First-principles data

Within harmonic transition-state theory on r²SCAN+rVV10//rev-vdW-DF2, HCOOH* → HCOO* + H* on Ir(111) precovered with 7.8 CO/nm² (periodic surface cell of 1.03 square nanometres) (remark: the same calculation in rev-vdW-DF2 missed its lab check on clean surfaces' barriers; the layer rearranges into a higher form than its reference, and a lower one may exist; any barrier to entering the layer is left out) is found to have a base-10 logarithm of the reaction probability per incident gas molecule at 300 °C, if not blocked by the layer of -0.7. Within harmonic transition-state theory on rev-vdW-DF2, the reaction Ru(PhEt)(chd)* → Ru(cyclo[CH2CHCHCHCHCH])(PhEt)* + H* on Ru(10-15) precovered with 11.8 H per nm² (1.69 nm² cell, PhEt: ethylbenzene, chd: 1,3-cyclohexadiene) (remark: this method missed its lab check on clean surfaces' barriers; the barrier may be too low, as DFT didn't follow the whole path; any barrier to entering the layer is left out; may be too fast, as any rise to the separated fragments isn't counted) is found to have a base-10 logarithm of the reaction probability per incident gas molecule at 300 °C, if not blocked by the layer of 0.0. Within harmonic transition-state theory on RPBE//rev-vdW-DF2, the H abstraction step Mo((CH3)3CN)2Cl2* → Mo(CH3C(CH2)(CH3)N)((CH3)3CN)Cl2* + H* on molybdenum(110) at an Zn precoverage of 14.3 nm⁻² (periodic surface cell of 1.75 square nanometres) (remark: may be too fast, as any rise to the separated fragments isn't counted) is found to have a log₁₀ of the surface reaction probability per collision from the gas phase at 300 °C of -30.0.